Computed values

LiLaSn2O6 (I-42m) by PBEsol → calculated energy band gap 2.2 eV
cubic SrWO3 by LDA (remark: doubtful: it includes the strain energy of another functional's geometry) → ΔE_f -2.8 eV/atom